Calculated properties

| formula | symmetry | case | theory | isomer shift at Sn nuclei (CaSnO3 or SnO2 standard) [mm/s] | quadrupole splitting ΔE_Q of Sn [mm/s] | zz component of the Sn electric-field-gradient tensor in its principal axis system [×10²¹ V/m²] | tin electric field gradient (EFG) asymmetry parameter |
|---|---|---|---|---|---|---|---|
| tetragonal Sr2Ag3In4Sn | #115 | recoil-free γ-ray resonance absorption by tin-119 | r2SCAN | 2.07 | 0.56 | -6.75 | 0.00 |
| monoclinic La6SnSe3S2 | #12 | recoil-free γ-ray resonance absorption by tin-119 | r2SCAN+rVV10 | 2.04 | 0.10 | -1.18 | 0.42 |